Computed values

compound & case & functional & remark & result \\
\hline
AlCl3 adsorbed on α-cristobalite SiO2(101) with 4.9 NH2 per nm² & coverage 0.61 per nm², intact & rev-vdW-DF2//r²SCAN+rVV10 & not checked against measurements; the surface is metastable, as it has a lower form & ΔE$_{ads}$ relative to ½ Al$_{2}$Cl$_{6}$(g) -1.52 eV \\
H-covered GaN(000-1) & reaction GaCH3(g) → GaCH3* (adsorption of a growth species), H on three top atoms in four, 1.05 nm² cell & RPBE//r²SCAN+rVV10 & not checked against measurements & ΔE$_{ads}$ (negative when energetically favorable) -0.45 eV \\
one H2 molecule on free-standing graphene with a Stone-Wales defect & - & rev-vdW-DF2 on r²SCAN+rVV10 geometries & r2SCAN+rVV10 missed its lab check on the few such cases measured & physisorption energy E$_{phys}$ (negative if exothermic) -0.048 eV \\
AlMe3 adsorbed on hydroxylated α-Al2O3(0001), with 15.3 bridging OH per nm² & 0.73 intact molecules per nm² & r²SCAN+rVV10 & not checked against measurements & E$_{ads}$ (vs. ½ Al2Me6) -1.16 eV \\